Q: What does r2SCAN+rVV10 give for CdSi₂As₃I (No. 40)?
A: The mean atomic volume is 24.3 Å³ per atom.

Q: What does DFT (r2SCAN) give for Ti5Si5Se4S (P4/n)?
A: The mean atomic volume is 16.3 Å³ per atom.

Q: What does DFT (r2SCAN) give for Nb₅B₆ (No. 65)?
A: The mean atomic volume is 10.8 Å³ per atom.

Task: estimate the vdW-DF-cx result for Na2BaBi3ReO13 (P-3).
Answer: mean atomic volume 15.7 Å³ per atom

Task: estimate the r2SCAN+rVV10 result for W₇Mo₄Tc₂Pb (No. 63).
Answer: mean atomic volume 16.4 Å³ per atom

Task: estimate the r2SCAN+D4 result for Pt5Te7 (P3m1).
Answer: mean atomic volume 26.1 Å³ per atom

Task: estimate the DFT (r2SCAN) result for Ni16CuGa7Al8 (Cmm2).
Answer: mean atomic volume 11.8 Å³ per atom

Q: What does DFT (r2SCAN) give for NiCu₂Be₂Ga (No. 139)?
A: The mean atomic volume is 10.7 Å³ per atom.